Computed values

Formula & Case & Theory & Remark & Result \\
\hline
F-43m phase of AlAs with Si-for-As substitution at 6.25% of the As positions (doping level 1.4×10²¹ cm⁻³) & regularly spaced neutral dopants, constrained to the pristine r2SCAN cell, no SO coupling & r²SCAN & the same calculation in HSE06 missed its lab check & theoretical bandgap shift of the undoped host with the same number of holes and a uniform compensating background 0.049 eV; hole effective mass from the plasma frequency (undoped host in jellium, same p) 0.583 m0; unscreened ħω_p (undoped host, same hole concentration in jellium) 1.80 eV \\
BAs (F-43m) with Ge on 1.56% of the B sites (5.7×10²⁰ cm⁻³) & periodic array of neutral dopants, at the undoped r2SCAN lattice, no spin-orbit coupling & r²SCAN & the same calculation in HSE06 missed its lab check & theoretical carrier-induced bandgap shift at matched electron density (undoped host, uniform neutralising background) -0.005 eV; optical effective mass of the undoped host with the same number of electrons added in a jellium background 0.330 m0; unscreened plasma frequency of the undoped host with the same number of electrons in a jellium background 1.55 eV \\
F-43m phase of BAs with Se-for-As substitution at 6.25% of the As positions (doping level 2.3×10²¹ cm⁻³) & regularly spaced neutral dopants, constrained to the pristine r2SCAN cell, no SO coupling & TASK on r2SCAN geometries & the same calculation in HSE06 missed its lab check & theoretical carrier-induced bandgap shift at matched electron density (undoped host, uniform neutralising background) -0.039 eV; optical effective mass of the undoped host with the same number of electrons added in a jellium background 0.386 m0; unscreened plasma frequency of the undoped host with the same number of electrons in a jellium background 2.85 eV \\
α-Ga$_{2}$O$_{3}$ (R-3c) with a 3.12% Si fraction on the Ga sublattice (1.3×10²¹ cm⁻³) & regularly spaced neutral dopants, constrained to the pristine r2SCAN cell, no SO coupling & HSE06 on r2SCAN geometries & this method missed its lab check & theoretical carrier-induced bandgap shift at matched electron density (undoped host, uniform neutralising background) -0.138 eV; optical effective mass of the undoped host with the same number of electrons added in a jellium background 0.411 m0; unscreened plasma frequency of the undoped host with the same number of electrons in a jellium background 2.08 eV \\
Si3Ge (P-4m2) with Te on 3.12% of the Ge sites (3.8×10²⁰ cm⁻³) & ordered alloy, periodic array of neutral dopants, at the undoped r2SCAN lattice, no spin-orbit coupling & LAK on r2SCAN geometries & the same calculation in HSE06 missed its lab check & theoretical carrier-induced bandgap shift at matched electron density (undoped host, uniform neutralising background) 0.003 eV \\
BP (F-43m) at a substitutional Te doping level of 6.7×10²⁰ cm⁻³ (P-site dopant fraction x = 1.56%) & regularly spaced neutral dopants, constrained to the pristine r2SCAN cell, no SO coupling & HSE06 on r2SCAN geometries & this method missed its lab check & theoretical carrier-induced bandgap shift at matched electron density (undoped host, uniform neutralising background) -0.021 eV; optical effective mass of the undoped host with the same number of electrons added in a jellium background 0.368 m0; unscreened plasma frequency of the undoped host with the same number of electrons in a jellium background 1.58 eV \\
BAs (F-43m) with C on 1.56% of the As sites (5.7×10²⁰ cm⁻³) & periodic array of neutral dopants, at the undoped r2SCAN lattice, no spin-orbit coupling & HSE06 on r2SCAN geometries & this method missed its lab check & theoretical bandgap shift of the undoped host with the same number of holes and a uniform compensating background -0.012 eV; hole effective mass from the plasma frequency (undoped host in jellium, same p) 0.331 m0; unscreened ħω_p (undoped host, same hole concentration in jellium) 1.54 eV \\
GaP (F-43m) with C on 1.56% of the P sites (3.9×10²⁰ cm⁻³) & periodic array of neutral dopants, at the undoped r2SCAN lattice, no spin-orbit coupling & r²SCAN & the same calculation in HSE06 missed its lab check & theoretical bandgap shift of the undoped host with the same number of holes and a uniform compensating background 0.012 eV; hole effective mass from the plasma frequency (undoped host in jellium, same p) 0.441 m0; unscreened ħω_p (undoped host, same hole concentration in jellium) 1.10 eV \\
ZnO (P63mc) with Ta on 1.39% of the Zn sites (5.9×10²⁰ cm⁻³) & periodic array of neutral dopants, at the undoped r2SCAN lattice, site symmetry 3m, no spin-orbit coupling & LAK on r2SCAN geometries & the same calculation in HSE06 missed its lab check; another form is close in energy, and other methods may prefer it & theoretical carrier-induced bandgap shift at matched electron density (undoped host, uniform neutralising background) -0.004 eV; upward shift of the absorption onset energy (pristine host, same electron density, uniform neutralising background) 0.920 eV; optical effective mass of the undoped host with the same number of electrons added in a jellium background 0.398 m0; unscreened plasma frequency of the undoped host with the same number of electrons in a jellium background 1.43 eV \\
2H-MoS2 (P63/mmc) with Nb on 3.12% of the Mo sites (5.8×10²⁰ cm⁻³) & bulk layered crystal, periodic array of neutral dopants, at the undoped r2SCAN+rVV10 lattice, no spin-orbit coupling & LAK on r2SCAN+rVV10 geometries & the same calculation in HSE06 missed its lab check & theoretical bandgap shift of the undoped host with the same number of holes and a uniform compensating background 0.003 eV; hole effective mass from the plasma frequency (undoped host in jellium, same p) 0.838 m0; unscreened ħω_p (undoped host, same hole concentration in jellium) 0.974 eV \\
2H-MoTe$_{2}$ (space group P63/mmc) with Sb replacing 2.08% of the Te atoms (5.4×10²⁰ cm⁻³) & bulk layered host at its undoped r2SCAN+rVV10 lattice constants, regularly spaced neutral dopants, without spin-orbit effects & LAK on r2SCAN+rVV10 geometries & the same calculation in HSE06 missed its lab check & theoretical bandgap shift of the undoped host with the same number of holes and a uniform compensating background -0.001 eV \\
AlSb (F-43m) at a substitutional Ge doping level of 2.7×10²⁰ cm⁻³ (Sb-site dopant fraction x = 1.56%) & periodic doping, neutral charge state, lattice vectors held at pristine r2SCAN+rVV10 values, SOC off & r²SCAN & the same calculation in HSE06 missed its lab check & theoretical bandgap shift of the undoped host with the same number of holes and a uniform compensating background 0.009 eV; hole effective mass from the plasma frequency (undoped host in jellium, same p) 0.401 m0; unscreened ħω_p (undoped host, same hole concentration in jellium) 0.959 eV \\